{"compound": "amorphous In-Zn-O with In:Zn = 1:1", "system": "O atom (neighbours Zn at 1.96 Å (which has 4 O), Zn at 1.98 Å (4 O), In at 2.09 Å (5 O), In at 2.28 Å (6 O)), defect-free, melt-quenched sample 7", "method": "LAK ΔSCF on r²SCAN geometries", "remark": "not checked against measurements; a learned potential made the glass", "core-level O 1s binding-energy shift (relative to its element's mean in the defect-free film) [eV]": 0.40}
{"compound": "amorphous In-Ga-Zn oxide (In:Ga:Zn = 1:3:2)", "system": "O atom (of those within 4 Å) whose 1s level changes most at an O vacancy holding two H (charge 0)", "method": "r²SCAN ΔSCF", "remark": "not checked against measurements; a learned potential made the glass; some sites aren't minima in HSE06; some sites include a lasting rearrangement of the glass", "core-level O 1s binding-energy shift (relative to its element's mean in the defect-free film, mean over 8 sites) [eV]": -0.27, "core-level O 1s binding-energy shift (relative to its element's mean in the defect-free film, lowest of 8 sites) [eV]": -1.13, "core-level O 1s binding-energy shift (relative to its element's mean in the defect-free film, highest of 8 sites) [eV]": 0.41, "scatter (1σ) of the core-level O 1s binding-energy shift (over 8 sites) [eV]": 0.43}
{"compound": "amorphous Ga-Zn-O with Ga:Zn = 1:2", "system": "O atom (neighbours Ga at 1.82 Å (which has 4 O), Ga at 1.89 Å (4 O), Zn at 2.00 Å (4 O)), defect-free, melt-quenched sample 5", "method": "HSE06 ΔSCF on r²SCAN geometries", "remark": "not checked against measurements; a learned potential made the glass", "core-level O 1s binding-energy shift (relative to its element's mean in the defect-free film) [eV]": 0.30}
{"compound": "In-Ga-Zn oxide (amorphous, 5:1:3 metal atomic ratio)", "system": "O atom (neighbours Zn at 1.91 Å (which has 4 O), In at 2.08 Å (5 O), Zn at 2.21 Å (4 O), In at 2.25 Å (6 O); 2.56 Å from the defect) at an O vacancy holding one H (charge -1; as H on metal; the missing O was bonded to 3 In and 1 Zn; nearest metals In at 1.6 Å, In at 2.0 Å, Zn at 2.1 Å, In at 2.7 Å and In at 3.4 Å)", "method": "r²SCAN ΔSCF", "remark": "not checked against measurements; a learned potential made the glass; it may ionize in a larger cell; metals trap two of the electrons, and in HSE06 such forms are almost never as stable as charge +1; without the cell's charged background, about 0.2 eV higher per unit of positive charge", "core-level O 1s binding-energy shift (relative to its element's mean in the defect-free film) [eV]": -0.25}
{"compound": "hydroxylated hexagonal La2O3(0001), with 10.0 OH per nm²", "system": "surface O atom (bonded to H and 2 La; accepting an H bond from O; level with the adsorbate-free surface's top heavy atom) beside the adsorbed product of the step O-H* + O-AlEt2* → (O)2AlEt* + C2H6 (earlier: AlEt3 monomer binds at O-H and loses Et as C2H6), coverage 0.83 per nm²", "method": "PBEsol ΔSCF on r²SCAN+rVV10 geometries", "remark": "its lab check passed, but had no case like this; one of several forms of this termination; the surface is metastable, as it has a lower form; the substrate's O line converged slowly; the product may have lower forms; a little less sure, as it converged slowly", "core-level O 1s binding-energy shift (relative to the substrate's own line) [eV]": 1.98}
{"compound": "In-Ga-Zn oxide (amorphous, 2:1:3 metal atomic ratio)", "system": "O atom (neighbours Ga at 1.86 Å (which has 4 O), Zn at 2.00 Å (4 O), In at 2.17 Å (6 O), In at 2.57 Å (4 O); 3.58 Å from the defect) at an O vacancy holding one H (charge -1; as H on metal; the missing O was bonded to 1 In and 2 Zn; nearest metals Zn at 1.2 Å, In at 1.8 Å, Zn at 2.0 Å, Zn at 3.2 Å and Zn at 3.3 Å)", "method": "r²SCAN ΔSCF", "remark": "not checked against measurements; a learned potential made the glass; it may ionize in a larger cell; metals trap two of the electrons, and in HSE06 such forms are almost never as stable as charge +1; without the cell's charged background, about 0.2 eV higher per unit of positive charge", "core-level O 1s binding-energy shift (relative to its element's mean in the defect-free film) [eV]": -0.05}
{"compound": "a-Al₂O₃ on a-InGaZnO₄", "system": "O atom (bonded to 1 Al at 1.79 Å, 1 Ga at 1.80 Å and 1 In at 2.23 Å; 2.4 Å from the defect's centre; 0.4 Å into the amorphous InGaZnO4 from the interface) at an O vacancy (charge +2; 0.2 Å into the amorphous InGaZnO4 from the interface) in a stack", "method": "r²SCAN ΔSCF on HSE06 geometries", "remark": "atoms' shifts narrowly missed their lab check; one small model of the interface; includes a wider rearrangement of the stack; not converged with the cell's size", "core-level O 1s binding-energy shift (relative to the same atom without the defect) [eV]": 0.86}
{"compound": "SiO₂/GaN (polar faces)", "system": "O atom (bonded to 2 Si at 1.60 to 1.64 Å with an angle of 156°; 2.4 Å from the defect's centre; 1.5 Å into the amorphous SiO2 from the interface at the N face (000-1) of GaN) at interstitial H (charge +1; 0.1 Å into the amorphous SiO2 from the interface at the N face (000-1) of GaN) in a stack", "method": "r²SCAN ΔSCF on HSE06 geometries", "remark": "atoms' shifts narrowly missed their lab check; one small model of the interface", "core-level O 1s binding-energy shift (relative to the mean line inside the amorphous SiO2 without the defect) [eV]": 1.03}
{"compound": "α-Al2O3", "space_group": "R-3c", "system": "Mg on Al's site next to interstitial Cu, charge 0, atom: O with 3 Al at 1.84 to 1.95 Å, 1 Cu at 2.08 Å and 1 Mg at 2.09 Å, 2.1 Å from the defect", "method": "PBEsol ΔSCF on r²SCAN geometries", "remark": "such values missed their lab check", "core-level O 1s binding-energy shift (relative to the perfect crystal) [eV]": -0.26}
{"compound": "amorphous HfO2 on amorphous InGa3Zn2O8", "system": "O atom (bonded to 1 Zn at 2.06 Å and 3 Hf at 2.15 to 2.20 Å; 4.7 Å from the defect's centre; 2.6 Å into the amorphous HfO2 from the interface) at an O vacancy (charge +2; 5.8 Å into the amorphous HfO2 from the interface) in a stack", "method": "PBEsol ΔSCF on HSE06 geometries", "remark": "atoms' shifts narrowly missed their lab check; one small model of the interface", "core-level O 1s binding-energy shift (relative to the mean line inside the amorphous HfO2 without the defect) [eV]": 0.94, "initial-state part of the O 1s shift (relative to the mean line inside the amorphous HfO2 without the defect) [eV]": 0.98, "final-state (screening) part of the O 1s shift (relative to the mean line inside the amorphous HfO2 without the defect) [eV]": -0.04}
{"compound": "amorphous Ga-Zn-O with Ga:Zn = 1:5", "system": "O atom (neighbours Zn at 1.92 Å (which has 3 O), Zn at 1.92 Å (5 O), Zn at 1.95 Å (4 O), Zn at 1.96 Å (3 O); 2.53 Å from the defect) at an O vacancy holding one H (charge -1; as H on metal; the missing O was bonded to 4 Zn; nearest metals Zn at 1.6 Å, Zn at 1.7 Å, Zn at 1.7 Å, Zn at 2.2 Å and Zn at 3.5 Å)", "method": "LAK ΔSCF on r²SCAN geometries", "remark": "not checked against measurements; a learned potential made the glass; metals trap two of the electrons, and in HSE06 such forms are almost never as stable as charge +1; without the cell's charged background, about 0.2 eV higher per unit of positive charge", "core-level O 1s binding-energy shift (relative to its element's mean in the defect-free film) [eV]": -0.43}
{"compound": "SiO₂/Si(001)", "system": "O atom (bonded to 2 Si at 1.60 to 1.67 Å with an angle of 156°; 3.5 Å from the defect's centre; 0.4 Å into the amorphous SiO2 from the interface) at a Si dangling bond (backed by three Si) (charge -1; 0.5 Å into the Si from the interface) in a stack", "method": "PBEsol ΔSCF on HSE06 geometries", "remark": "atoms' shifts narrowly missed their lab check; one small model of the interface", "core-level O 1s binding-energy shift (relative to the mean line inside the amorphous SiO2 without the defect) [eV]": -1.53, "initial-state part of the O 1s shift (relative to the mean line inside the amorphous SiO2 without the defect) [eV]": -0.47, "final-state (screening) part of the O 1s shift (relative to the mean line inside the amorphous SiO2 without the defect) [eV]": -1.06}
{"compound": "a-Al₂O₃ on a-InGaZn₄O₇", "system": "added O atom (bonded to 2 Al at 1.80 to 1.86 Å and 1 Ga at 2.02 Å; 0.6 Å into the amorphous Al2O3 from the interface) at interstitial O (charge -2; 0.6 Å into the amorphous Al2O3 from the interface) in a stack", "method": "HSE06 ΔSCF", "remark": "atoms' shifts narrowly missed their lab check; one small model of the interface; includes a wider rearrangement of the stack", "core-level O 1s binding-energy shift (relative to the mean line inside the amorphous Al2O3 without the defect) [eV]": -1.65}
{"compound": "a-ZrO₂ on a-Al₂O₃", "system": "O atom (bonded to 3 Zr at 2.04 to 2.21 Å; 2.0 Å from the defect's centre; 1.0 Å into the amorphous ZrO2 from the interface) at an O vacancy (charge +1; spin moment 1 μB; 1.8 Å into the amorphous ZrO2 from the interface) in a stack", "method": "PBEsol ΔSCF on HSE06 geometries", "remark": "atoms' shifts narrowly missed their lab check; one small model of the interface; the mean of any spin-split line", "core-level O 1s binding-energy shift (relative to the same atom without the defect) [eV]": 0.43}
{"compound": "a-InGaZnO₄ (cooling rate 270 K/ps)", "system": "O atom (neighbours Ga at 1.92 Å (which has 4 O), Zn at 2.16 Å (4 O), In at 2.16 Å (6 O), In at 2.23 Å (5 O); 1.53 Å from the defect) at an O vacancy (charge +2; the missing O was bonded to 1 In and 2 Ga; nearest metals Ga at 2.0 Å, In at 2.1 Å, In at 2.8 Å, Ga at 3.0 Å and Ga at 3.1 Å)", "method": "HSE06 ΔSCF on r²SCAN geometries", "remark": "not checked against measurements; a learned potential made the glass; without the cell's charged background, about 0.2 eV higher per unit of positive charge", "core-level O 1s binding-energy shift (relative to its element's mean in the defect-free film) [eV]": 1.20}
{"compound": "amorphous In-Zn-O with In:Zn = 2:1", "system": "O atom (of a hydroxyl; neighbours Zn at 2.03 Å (which has 5 O), Zn at 2.05 Å (4 O), Zn at 2.18 Å (6 O); H at 0.971 Å; 0.97 Å from the defect) at interstitial H (charge -1; as a hydroxyl; nearest metals Zn at 2.4 Å, Zn at 2.5 Å, Zn at 2.5 Å, Zn at 2.6 Å and In at 3.0 Å)", "method": "LAK ΔSCF on r²SCAN geometries", "remark": "a learned potential made the glass; it may ionize in a larger cell; metals trap two of the electrons, and in HSE06 such forms are almost never as stable as charge +1; without the cell's charged background, about 0.2 eV higher per unit of positive charge", "core-level O 1s binding-energy shift (relative to its element's mean in the defect-free film) [eV]": 0.86}
{"compound": "a-Al₂O₃ on a-SiO₂", "system": "O atom (bonded to 1 Si at 1.66 Å and 2 Al at 1.79 to 1.93 Å; 3.3 Å from the defect's centre; 0.2 Å into the amorphous Al2O3 from the interface) at an O vacancy with added 2 H (charge 0; 0.8 Å into the amorphous Al2O3 from the interface) in a stack", "method": "HSE06 ΔSCF", "remark": "atoms' shifts narrowly missed their lab check; one small model of the interface", "core-level O 1s binding-energy shift (relative to the same atom without the defect) [eV]": -0.24}
{"compound": "amorphous In-Zn oxide (In:Zn = 1:2)", "system": "O atom (neighbours Zn at 1.97 Å (which has 5 O), Zn at 2.03 Å (4 O), Zn at 2.04 Å (4 O), Zn at 2.06 Å (4 O), Zn at 2.50 Å (5 O); 2.85 Å from the defect) at an O vacancy holding one H (charge -1; as H on metal; the missing O was bonded to 4 Zn; nearest metals Zn at 1.7 Å, Zn at 1.8 Å, Zn at 2.3 Å, Zn at 3.2 Å and Zn at 3.4 Å)", "method": "LAK ΔSCF on r²SCAN geometries", "remark": "not checked against measurements; a learned potential made the glass; it may ionize in a larger cell; metals trap two of the electrons, and in HSE06 such forms are almost never as stable as charge +1; includes a lasting rearrangement of the glass; without the cell's charged background, about 0.2 eV higher per unit of positive charge", "core-level O 1s binding-energy shift (relative to its element's mean in the defect-free film) [eV]": 0.15}
{"compound": "HfO₂/SiO₂/Si(001)", "system": "added O atom (bonded to 2 Si at 1.62 Å with an angle of 124°; 1.1 Å into the amorphous SiO2 from the Si/SiO2 interface at the channel's upper face) at interstitial O (charge 0; 1.1 Å into the amorphous SiO2 from the Si/SiO2 interface at the channel's upper face) in a stack", "method": "HSE06 ΔSCF", "remark": "atoms' shifts narrowly missed their lab check; one small model of the interface; atoms move off their sites", "core-level O 1s binding-energy shift (relative to the mean line inside the amorphous SiO2 on the channel's upper face without the defect) [eV]": -0.50}
{"compound": "hydroxylated β-Ga₂O₃(010) at a terminal OH coverage of 5.8 nm⁻² and a bridging OH coverage of 5.8 nm⁻²", "system": "O atom (in C4H10GaO3; bonded to 2 O; accepting an H bond from O) of the adsorbed product of the step O-GaEt2* + O3 → O-GaEt(CH2CH2-OOOH)* (earlier: GaEt3 binds at O-H and loses Et as C2H6), 0.73 nm⁻² coverage", "method": "r²SCAN ΔSCF on r²SCAN+rVV10 geometries", "remark": "not checked against measurements; the product may have lower forms; less sure, as electrons probably drifted into a level that the hole pulls down", "core-level O 1s binding-energy shift (relative to O bonded to 2 O in gaseous O3) [eV]": -7.29, "final-state (screening) part of the O 1s shift (relative to O bonded to 2 O in gaseous O3) [eV]": -2.65}
{"compound": "amorphous In-Ga oxide (In:Ga = 3:1)", "system": "hydroxyl's O at an O vacancy holding two H (charge +2)", "method": "LAK ΔSCF on r²SCAN geometries", "remark": "a learned potential made the glass; without the cell's charged background, about 0.2 eV higher per unit of positive charge; some sites include a lasting rearrangement of the glass", "core-level O 1s binding-energy shift (relative to its element's mean in the defect-free film, mean over 8 sites) [eV]": 1.82, "core-level O 1s binding-energy shift (relative to its element's mean in the defect-free film, lowest of 8 sites) [eV]": 1.26, "core-level O 1s binding-energy shift (relative to its element's mean in the defect-free film, highest of 8 sites) [eV]": 2.56, "core-level O 1s binding-energy shift (relative to its element's mean in the defect-free film, mean over the 4 sites where it's bonded to 2 In and 1 Ga) [eV]": 1.92, "core-level O 1s binding-energy shift (relative to its element's mean in the defect-free film, mean over the 3 sites where it's bonded to 3 In) [eV]": 1.68}
{"compound": "amorphous In-Ga-O with In:Ga = 1:1", "system": "O atom (of those within 4 Å) whose 1s level changes most at an O vacancy (charge +2)", "method": "LAK ΔSCF on r²SCAN geometries", "remark": "not checked against measurements; a learned potential made the glass; without the cell's charged background, about 0.2 eV higher per unit of positive charge; some sites aren't minima in HSE06; some sites include a lasting rearrangement of the glass", "core-level O 1s binding-energy shift (relative to its element's mean in the defect-free film, mean over the 9 sites where it's bonded to 3 In and 1 Ga) [eV]": 0.40, "core-level O 1s binding-energy shift (relative to its element's mean in the defect-free film, mean over the 3 sites where it's bonded to 4 In) [eV]": 0.18, "core-level O 1s binding-energy shift (relative to its element's mean in the defect-free film, mean over the 9 sites where it's bonded to 1 In and 2 Ga) [eV]": 0.33}
{"compound": "zincite (ZnO)", "system": "Liᵢ-Ag_{Zn} associate, charge 0, atom: O with 3 Zn at 1.92 to 1.94 Å and 1 Ag at 2.16 Å, 2.2 Å from the defect", "method": "r²SCAN ΔSCF", "remark": "such values missed their lab check", "core-level O 1s binding-energy shift (relative to the perfect crystal) [eV]": -0.56, "initial-state part of the O 1s shift (relative to the perfect crystal) [eV]": -0.41, "final-state (screening) part of the O 1s shift (relative to the perfect crystal) [eV]": -0.15}
{"compound": "In-Ga-Zn oxide (amorphous, 3:2:1 metal atomic ratio)", "system": "O atom (neighbours In at 2.06 Å (which has 5 O), In at 2.07 Å (6 O), In at 2.14 Å (6 O)), defect-free, melt-quenched sample 5", "method": "HSE06 ΔSCF on r²SCAN geometries", "remark": "not checked against measurements; a learned potential made the glass", "core-level O 1s binding-energy shift (relative to its element's mean in the defect-free film) [eV]": -0.69}